Calculated properties

LAK on r2SCAN geometries predicts that an O atom (bonded to 2 In and 2 Zn; 3.02 Å from the defect) at an O vacancy holding one H (charge +1; as H on metal; the missing O was bonded to 1 In and 2 Ga; nearest metals Ga at 1.7 Å, In at 2.2 Å, Ga at 2.5 Å, Zn at 3.0 Å and Ga at 3.5 Å) in InGaZnO4 (amorphous, low density, 5.53 g/cm³) (remark: such values missed their lab check; a learned potential made the glass) has an electric quadrupole coupling constant C_Q of the O-17 nucleus of -4.05 MHz.